{"formula": "Ni₃In₂", "sg": "P3̄m1", "case": "in the Ag₃In₂ lattice", "xc": "PBEsol", "density of states within about 0.2 eV of the Fermi level [states/eV per atom]": 1.184, "spin polarisation near the Fermi level [%]": -19.90, "largest spin moment on one atom [μB]": 0.214}
{"formula": "TiSi₃C₄", "sg": "Amm2", "xc": "sX-LDA", "remark": "doubtful", "hole mass (harmonic mean over directions) [m_e]": 0.715}
{"formula": "C₁₆H₈N₂", "sg": "P1̄", "case": "under 3 GPa", "xc": "r2SCAN+D3(BJ)", "hole mass (harmonic mean over directions) [m_e]": 1.837}
{"formula": "Ca₃SiO", "sg": "Pnma", "case": "+0.5% (010) biaxial strain", "xc": "r2SCAN", "energy relative to the unstrained cell [meV/atom]": 0.391, "mean in-plane stress, positive in tension [GPa]": 0.744}
{"formula": "MgCdHg₂S₄", "sg": "Pmm2", "xc": "PBEsol", "lowest optical phonon at the zone centre (negative if imaginary) [cm⁻¹]": 26.86}
{"formula": "CsHI₂", "sg": "I4/mcm", "xc": "HSE06+BSE", "binding energy of the lowest direct exciton [eV]": 0.942, "energy of the lowest bright exciton [eV]": 3.943, "refractive index at 589 nm with excitons": 2.069}
{"formula": "Fe3Pt8", "sg": "C2/m", "xc": "r2SCAN", "mean distance from the Pt site to its 12 nearest neighbours [Å]": 2.748}
{"formula": "SrScNi2Ga2", "sg": "P-3m1", "case": "on the lattice of SrScPt2Ga2", "xc": "rev-vdW-DF2", "remark": "doubtful: a control may not isolate what it is meant to, or may not be quite as described", "density of states within about 0.2 eV of the Fermi level [states/eV per atom]": 0.750}